Within HSE06, B on Mg's site next to N on O's site in MgO in Fm-3m (charge -1, spin 1/2, about Cs symmetry, nucleus: Mg with 5 O at 2.02 to 2.15 Å, 1 N at 2.09 Å and 1 B at 2.38 Å, 2.38 Å from the atom with the most spin) (remark: this charge is never the stable one) is found to have an e²qQ/h for ²⁵Mg of -7.48 MHz, a η_EFG of 0.65, a Voronoi spin population of the atom of 0.009 electrons, a local s-channel spin population (PAW-sphere projection) of 0.002 electrons and a d-projected spin magnetization within the atom's PAW sphere of 0.001 electrons. Mg on Al's site next to Mg on Al's site in alpha-Al2O3 in R-3c (charge +1, spin 3/2, about C1 symmetry, nucleus: Mg with 6 O at 1.90 to 2.28 Å, part of the defect, 2.01 Å from the atom with the most spin) was studied in DD-PBE0 on HSE06 geometries (remark: the ground state is unsure), where its e²qQ/h for ²⁵Mg equals -8.58 MHz and its Voronoi spin population of the atom equals 0.003 electrons. A nearest-neighbor Mg_Al–O_N pair in 2H-aluminum nitride (charge +1, spin 1/2, about Cs symmetry, nucleus: Mg with 3 N at 1.98 to 2.21 Å and 1 O at 2.02 Å, part of the defect, 2.21 Å from the atom with the most spin) was studied in DD-PBE0 on HSE06 geometries (remark: the sign means little, as η is near 1), where its e²qQ/h for ²⁵Mg equals -17.5 MHz.